Simulation summary

compound; space group; case; functional; remark; surface energy [J m-2]
PbGeS4(10-2); P2_1/c, #14; -; r2SCAN meta-GGA; -; 0.15
Mg2SnSiP4; I-4; (101) surface; r²SCAN+rVV10; -; 1.05
Ti4NbOs; C2/m; (10-1) surface; r2SCAN meta-GGA; -; 2.12
AgZn2BSe4(102); I-42m, #121; -; r2SCAN meta-GGA; -; 0.34
BaO3(101); P-42_1m, #113; -; r²SCAN+rVV10; -; 0.73
Mo3Al2C(221); P4_132, #213; -; r2SCAN meta-GGA; -; 2.27
Ta7WSi16; F222; (113) surface; r2SCAN meta-GGA; -; 2.24
ScAl3C3(20-21); P6_3/mmc, #194; -; r2SCAN meta-GGA; may be polar; 2.19
NaPdIn2; Fm-3m; (100) surface; r2SCAN meta-GGA; -; 0.16
Be3GePN5; C2; (201) surface; r2SCAN meta-GGA; -; 2.50
Bi8PdO8Br12(021); C2/m, #12; -; r²SCAN+rVV10; -; 0.42
SnV2I6(0001); P-31m, #162; -; r²SCAN+rVV10; -; 0.25
ThTe4(111); I422, #97; -; r²SCAN+rVV10; -; 0.41
Na5TaWSe8(201); P-4, #81; -; r²SCAN+rVV10; perhaps lowered by a distortion; 0.34
OsPt3Si2; P-4m2; (113) surface; r2SCAN meta-GGA; -; 2.02
CsCdAlTe3(130); C222_1, #20; -; r²SCAN+rVV10; -; 0.20